Compound & Case & Method & Remark & Result \\
\hline
c-C5H5(a) → c-[CCHCHCHCH](a) + H(a) on CoSi2(111) (Si-terminated) & - & RPBE//rev-vdW-DF2 & not checked against measurements & ΔE_rxn (species adsorbed separately) -0.15 eV \\
the reaction CH2CHNH* → CH2CHN* + H* on Al/Ni-terminated NiAl(110) & - & r2SCAN+rVV10//rev-vdW-DF2 & not checked against measurements & ΔE_rxn (species adsorbed separately) -0.11 eV \\
c-[CCCH2CHCHCHCHCH]* → CH2CHCHCHCHCHCC* on Cu(111) & - & RPBE//rev-vdW-DF2 & not checked against measurements & ΔE_rxn (species adsorbed separately) -0.07 eV \\
Si(100)-(2×1):H with one H per dimer atom & reaction AsH3 → AsH2* + H* (opening one of the surface's Si-Si bonds), 1.18 nm² cell & ωB97M-V//r2SCAN+rVV10 & not checked against measurements & final-state energy with products adsorbed, relative to reactants at infinite separation -0.53 eV \\
reaction cyclo[CCHCHCHCH]* → cyclo[CCCHCHCH]* + H* on Al-terminated γ-TiAl(110) & - & RPBE//rev-vdW-DF2 & not checked against measurements & ΔE_rxn (species adsorbed separately) -0.97 eV \\
BH2Cl* → BH2* + Cl* on Rh(211) & - & rev-vdW-DF2 & not checked against measurements & ΔE_rxn (species adsorbed separately) -0.71 eV \\
decomposition of adsorbed SiBr2Cl2 to adsorbed SiBrCl2 and adsorbed Br on the silicon-terminated (10-11) face of hexagonal MoSi2 & - & r2SCAN+rVV10//rev-vdW-DF2 & not checked against measurements; the surface itself rearranges & ΔE_rxn (species adsorbed separately) -1.03 eV \\
surface reaction NH3(ads) + I(ads) → NH2(ads) + HI(ads) on Ni(111) & - & optB88-vdW//rev-vdW-DF2 & not checked against measurements & ΔE_rxn (species adsorbed separately) 2.03 eV \\
the reaction Mo(NH3)Br2* → Mo(NH3)Br* + Br* on Mo/N-terminated β-Mo2N(001) & - & RPBE//rev-vdW-DF2 & this method puts whole depositions too far uphill & ΔE_rxn (species adsorbed separately) 0.25 eV \\
elementary step *Al(acac) → *Al + *acac over Mo(111) & acac: acetylacetonate & RPBE//rev-vdW-DF2 & this method puts whole depositions too far uphill & ΔE_rxn (species adsorbed separately) -0.07 eV \\
O-precovered Ru(0001) (θ = 0.25 ML, hcp hollows, 2×2 structure) & reaction Hf(NMe2)4 → C8H23HfN4* + H* (by C-H scission, on the surface's metal atoms; Hf(NMe2)4 = tetrakis(dimethylamido)hafnium), 1.01 nm² cell & rev-vdW-DF2//r2SCAN+rVV10 & not checked against measurements & final-state energy with products adsorbed, relative to reactants at infinite separation -2.06 eV \\
the reaction TiCpCl3* + SiI3* → TiCpCl2* + SiClI3* on Si-terminated TiSi(210) (axes b < c < a) & - & r2SCAN+rVV10//rev-vdW-DF2 & this method puts whole depositions too far uphill; an adsorbate has partly split & ΔE_rxn (species adsorbed separately) 0.06 eV \\
the reaction Ni(iPr-dad)2* → Ni(iPr-dad)* + iPr-dad* on Si-terminated NiSi2(111) & iPr-dad: 1,4-diisopropyl-1,4-diazabutadiene & r2SCAN+rVV10//rev-vdW-DF2 & this method puts whole depositions too far uphill & ΔE_rxn (species adsorbed separately) -3.64 eV \\
amorphous-phase SnO2 & reaction Sn-O + HF → Sn-F + H-O of one molecule with one Sn-O bond, at one 1.97 Å bond picked for a low product, with the attacked Sn bonded to 5 O, and the leaving O to 2 Sn at an angle of 142° to the bond & PBE0-D3(BJ) on r2SCAN+rVV10 geometries & the same calculation in r2SCAN+rVV10 missed its lab check on reaction energies; a learned potential made the glass; other bonds change too; the search is unsure in glasses with a metal; the molecule splits at another bond first; the attacked bond doesn't fully break & overall reaction energy from the free gas molecule and guest-free glass to the product (negative if downhill) -1.78 eV \\
AlBrCl3* dissociation to AlCl3* + Br* on the Al3Sc(111) surface exposing both Al and Sc & - & r2SCAN+rVV10//rev-vdW-DF2 & this method puts whole depositions too far uphill & ΔE_rxn (species adsorbed separately) -0.70 eV \\
H-covered Ge(110) & reaction H* + H* → H2(g) (recombinative desorption) at two top atoms that surface each other across a trough (Ge-H and Sn-H), 1.36 nm² cell & RPBE//r2SCAN+rVV10 & not checked against measurements & reaction energy to the separated products 0.75 eV; reaction energy to the adsorbed products, before desorption 0.78 eV; desorption energy of the gaseous product -0.03 eV \\
bare TiN(100) & reaction [C4H9S]* + WCl5 → Cl* + [C4H9S]WCl4 at a full inhibitor layer of butanethiol (bound by BuSH → C4H9S* + ½ H2; 5.6 per nm²), 1.78 nm² cell & optB88-vdW//r2SCAN+rVV10 & not checked against measurements; in the adsorbed product the ligand only bridges to the surface; other bonds change too; the reference layer relaxed to a lower form & final-state energy with products adsorbed, relative to reactants at infinite separation 0.37 eV \\
SiHN(CH3)2* fragmentation step giving N(CH3)2* + SiH* on an W(110) slab & - & rev-vdW-DF2 & not checked against measurements & ΔE_rxn (species adsorbed separately) -0.41 eV \\
a-Si3N4 with 4.3 NH2/nm² and 4.3 NH/nm² & reaction N-H* + B2H6 → N-B2H5* + H2, 1.16 nm² cell & optB88-vdW//r2SCAN+rVV10 & not checked against measurements; its edge-sharing tetrahedra may be unusually reactive; one patch of a glass that a learned potential made; other bonds change too; the slab has a lower form & final-state energy with products adsorbed, relative to reactants at infinite separation -0.92 eV; reaction energy from the separated reactants to the separated products -0.82 eV; desorption energy of the gaseous by-product 0.10 eV \\
amorphous SiO2 with 4.1 OH/nm² & reaction O-H* + BuCN → O-(BuCN·H)* (BuCN = pentanenitrile), 1.45 nm² cell & r2SCAN+rVV10 & not checked against measurements; one patch of a glass that a learned potential made; the slab has a lower form & final-state energy with products adsorbed, relative to reactants at infinite separation -0.51 eV \\
cyclo[CH(SiH2)CHCHCHCH]* → cyclo[CH(SiH)CHCHCHCH]* + H* on the Si-terminated (10-12) surface of NbSi2 & - & r2SCAN+rVV10//rev-vdW-DF2 & not checked against measurements & ΔE_rxn (species adsorbed separately) 0.05 eV \\
amorphous Al2O3 with 7.2 OH/nm² & reaction [C6H13S]* + Mo(CO)6 → [C6H13S]Mo(CO)5* + CO at a full inhibitor layer of hexanethiol (bound by HexSH + OH* → C6H13S* + H2O; 4.5 per nm²), 1.11 nm² cell & rev-vdW-DF2//r2SCAN+rVV10 & not checked against measurements; one patch of a glass that a learned potential made; the slab has a lower form & final-state energy with products adsorbed, relative to reactants at infinite separation 1.43 eV; reaction energy from the separated reactants to the separated products 1.44 eV \\
organosilicate glass (SiCOH) with CH3/Si = 2/3 (Si27C18O45H54 model) & reaction Si-O + NH3 → Si-NH2 + H-O of one molecule with one Si-O bond, at one 1.63 Å bond picked for a low transition state, with the attacked Si bonded to 4 O, and the leaving O to 2 Si at an angle of 126° to the bond & rev-vdW-DF2 on r2SCAN+rVV10 geometries & the same calculation in r2SCAN+rVV10 missed its lab check on reaction energies; the glass is a bond-switching model & overall reaction energy from the free gas molecule and guest-free glass to the product (negative if downhill) 0.13 eV \\
reaction Al(EtCp)(CH3)2* → Al(CH3)2* + (EtCp)* on Al-terminated RuAl(100) & - & optB88-vdW//rev-vdW-DF2 & this method puts whole depositions too far uphill & ΔE_rxn (species adsorbed separately) 0.19 eV \\
OH-terminated wz-CoO(0001), 5.7 bridge-bonded OH per nm², a model for cobalt's native oxide & reaction Mo(CO)6 → Mo(CO)5* + CO, 1.40 nm² cell & rev-vdW-DF2//r2SCAN+rVV10 & not checked against measurements; this method nearly closes the oxide's gap & final-state energy with products adsorbed, relative to reactants at infinite separation -0.08 eV; reaction energy from the separated reactants to the separated products 0.47 eV; desorption energy of the gaseous by-product 0.55 eV \\
amorphous HfO2 with 6.7 OH/nm² & reaction O-H* + HfCl4 → O-HfCl3* + HCl at a full inhibitor layer of butylamine (bound by BuNH2 + OH* → C4H10N* + H2O; 4.2 per nm²), less one molecule per cell,, 1.19 nm² cell & ωB97M-V//r2SCAN+rVV10 & not checked against measurements; one patch of a glass that a learned potential made & final-state energy with products adsorbed, relative to reactants at infinite separation -1.16 eV \\
dissociation of adsorbed CH2OH into CHOH* and H* on Al-terminated θ-CuAl2(001) & - & rev-vdW-DF2 & not checked against measurements & ΔE_rxn (species adsorbed separately) 0.03 eV \\
reaction acac* + HI* → Hacac* + I* on Ir(111) & Hacac: acetylacetone (enol), acac: acetylacetonate & RPBE//rev-vdW-DF2 & not checked against measurements & ΔE_rxn (species adsorbed separately) -1.48 eV \\
clean Si(001)-2×1, strained by −1.5% in its plane & reaction Ge (adatom) + Si (top layer) → Ge (top layer) + Si (adatom) (an adatom's exchange into the top layer), 2.29 nm² cell & RPBE//r2SCAN+rVV10 & not checked against measurements; a bare dimer is flat rather than buckled in some state & energy of reaction 0.35 eV \\
splitting of adsorbed CH3C into adsorbed CH2C and one hydrogen adatom on the nitrogen-terminated (10-11) plane of epsilon-phase TaN & - & r2SCAN+rVV10//rev-vdW-DF2 & not checked against measurements & ΔE_rxn (species adsorbed separately) -0.38 eV \\
reaction Rh(CH3CH(CH2)CH3)F3* → Rh(CH3CH(CH2)CH3)F2* + F* on Al/Rh-terminated RhAl(110) & - & RPBE//rev-vdW-DF2 & this method puts whole depositions too far uphill & ΔE_rxn (species adsorbed separately) -0.42 eV \\
surface reaction TaCl2_ads + H_ads → TaCl_ads + HCl_ads on Al-terminated Al3Ta(110) & - & r2SCAN+rVV10//rev-vdW-DF2 & this method puts whole depositions too far uphill & ΔE_rxn (species adsorbed separately) 1.69 eV \\